{"compound": "bilayer of ZrSSe (S-Zr-Se from the bottom) on SnS2 in AbC BaC stacking", "system": "bottom-up stacking notation, uppercase anions, strained into a commensurate 1×1 cell", "method": "rev-vdW-DF2", "remark": "not checked against measurements", "electrostatic potential of the top vacuum region relative to the bottom one [mV]": -22.6, "interlayer shear phonon frequency with the layers treated as rigid [1/cm]": 18.7, "rigid-layer compressional mode frequency [1/cm]": 35.7}